First-principles data

[Sn(C6H4O2)2]²⁻ anion in water, distorted seesaw, singlet, ligand bound by 4 phenolic O; ligand, in any protonation state: catecholate by B3LYP-D4/C-PCM with no outer waters -> zero-point vibrational energy 449.8 kJ mol⁻¹, number of atoms coordinated to Sn 4